{"compound": "PrPtSn", "space_group": "Pnma", "method": "DFT (r2SCAN)", "Tc for a Coulomb pseudopotential of 0.10 with 4f moments neglected [K]": 1.2, "Tc for a Coulomb pseudopotential of 0.16 with 4f moments neglected [K]": 0.35}
{"compound": "TbRu2Si2", "space_group": "#139", "method": "DFT (r2SCAN)", "Tc for a Coulomb pseudopotential of 0.10 with 4f moments neglected [K]": 0.00, "Tc for a Coulomb pseudopotential of 0.16 with 4f moments neglected [K]": 0.00}
{"compound": "Pr3Ni4Ge4", "space_group": "#71", "method": "DFT (r2SCAN)", "Tc for a Coulomb pseudopotential of 0.10 with 4f moments neglected [K]": 2.3, "Tc for a Coulomb pseudopotential of 0.16 with 4f moments neglected [K]": 0.85}
{"compound": "TmCu2Ge2", "space_group": "#139", "method": "DFT (r2SCAN)", "Tc for a Coulomb pseudopotential of 0.10 with 4f moments neglected [K]": 0.00, "Tc for a Coulomb pseudopotential of 0.16 with 4f moments neglected [K]": 0.00}